Crystal & Space group & Method & Formation energy per atom [eV atom⁻¹] \\
\hline
V6MnCo & Pm-3 & r2SCAN meta-GGA & -0.10 \\
HgSr$_2$AsSb & Cmc2$_1$ & r2SCAN meta-GGA & -1.01 \\